DFT results

At the optB86b-vdW level, Sc2InAlN4 in R-3m, #166 shows a ΔH_f of -1.31 eV atom⁻¹.

At the HSE06+D3(BJ) level, VSnS2Se2 in P-3m1, #164 ((0001) biaxial strain, ε = -1%) shows a magnetic moment per atom of 0.17 μB per atom.

According to SG4, KRb3Br4F4 in Amm2, #38 has an electron effective mass of 1.11 mₑ.

According to r²SCAN, MgCd2S3 in P3m1, #156 has a ΔH_f of -1.11 eV atom⁻¹.

According to WC, BaCuSn in P-6m2, #187 has a ΔH_f of -0.37 eV atom⁻¹.

According to GGA-PBEsol, Zr3SnO in Pm-3m (remark: without LO-TO splitting) has a highest-frequency Γ mode without LO–TO splitting of 473 1/cm.

According to GGA-PBEsol, LiYPdGe in F-43m has a m_h* (harmonic average over directions) of 0.250 mₑ, an arithmetic mean of the Voigt and Reuss shear moduli of 42.93 GPa, a modulus of elasticity (Hill average) of 112.3 GPa, a C11 of 135.5 GPa and a C12 of 78.80 GPa.

According to TASK, NaAlSi in P-6m2, #187 has a density of electronic states g(E) within roughly 0.2 eV on either side of the Fermi level of 0.105 states/eV per atom.